DFT results

NaSbTe$_2$ (space group Fd$\bar{3}$m); r2SCAN+rVV10; net moment: 0.0 μB per atom
Sm$_2$RhCu (space group P2$_1$/m); r2SCAN meta-GGA (remark: 4f moments left out); net moment: 0.0 μB per atom
Mg$_2$Ni$_4$Ir$_9$Cu$_5$ (space group R3m); r2SCAN meta-GGA; net moment: 0.0 μB per atom
α-Cu(IO$_3$)$_2$; r2SCAN+U; net moment: 0.0 μB per atom
Hf4Zr5N10 (space group P63/mmc); r2SCAN meta-GGA; net moment: 0.0 μB per atom
Ti$_{10}$Hg$_2$PbB$_{16}$ (space group P3m1); DFT (PBEsol); net moment: 0.0 μB per atom
AgTi₂N (space group P-3m1); r2SCAN meta-GGA (remark: the magnetic order is undecided); net moment: 0.0 μB per atom
TiO(SO$_4$) (space group P4/n); r2SCAN+U+rVV10; net moment: 0.0 μB per atom
MgPt (space group Pm$\bar{3}$m); r2SCAN meta-GGA; net moment: 0.0 μB per atom
ordered Mg$_{0.75}$Zn$_{0.25}$O (space group I$\bar{4}$3m); HSE06 hybrid DFT; net moment: 0.0 μB per atom
Zr$_8$Sn (space group I4/mmm); r2SCAN meta-GGA; net moment: 0.0 μB per atom
Sr$_3$MgGe$_5$O$_{14}$ (space group P321); r2SCAN meta-GGA; net moment: 0.0 μB per atom
ZnZr$_8$N$_4$ (space group I4/m); r2SCAN meta-GGA; net moment: 0.0 μB per atom
CsKAgNbS$_4$ (space group I$\bar{4}$); r2SCAN+rVV10; net moment: 0.0 μB per atom
Pd$_3$Au$_3$Zn$_2$Al$_4$ (space group P$\bar{3}$m1); r2SCAN meta-GGA; net moment: 0.0 μB per atom
Zr$_2$Ge (space group I4/mcm); DFT (PBEsol); net moment: 0.0 μB per atom